{"formula": "rhombohedral Ti12Li8B32F", "sg": "No. 166", "xc": "r²SCAN", "net spin moment [μB/atom]": 0.00}
{"formula": "trigonal CsHf12B16Bi7", "sg": "No. 156", "xc": "r²SCAN", "atomic volume [Å3/atom]": 17.7}